DFT results

Formula; System; Theory; Distance from the Gd atom to its nearest neighbour, N (charge +1) [Å]; Displacement of the Gd atom from the lattice site (charge +1) [Å]
c-boron nitride; Gd substitutional on B; DFT (r2SCAN); 1.97; 0.13